DFT results

1. the reaction HCOOH* → HCO* + OH* on Ru(0001) precovered with 3.1 Me-amd per nm², 1.59 nm² cell, Me-amd: N,N'-dimethylacetamidinate: harmonic transition-state theory on RPBE//rev-vdW-DF2 (remark: the reactant is unbound in this method, so this means little) log10 of the forward rate constant in s⁻¹ (200 °C) -0.8, log10 of the forward rate constant in s⁻¹ (300 °C) 1.3, log10 of the forward rate constant in s⁻¹ (400 °C) 2.8